With r2SCAN on HSE06 geometries, we obtain for a substitutional S impurity at the O site neighboring a substitutional W impurity at the Hf site (SO–WHf) in baddeleyite-type hafnium oxide (charge 0, spin 1, on the O site with 3 Hf at a mean 2.08 Å, about C1 symmetry, nucleus: Hf with 7 O at 2.04 to 2.25 Å, 3.34 Å from the atom with the most spin) (remark: hardly checked against measurements for such a metal; the isotropic part lacks core polarization) a ¹⁷⁷Hf Fermi contact hyperfine interaction of 8.80 MHz and a ¹⁷⁷Hf anisotropic hyperfine parameter b (A∥ = a + 2b) of -0.25 MHz.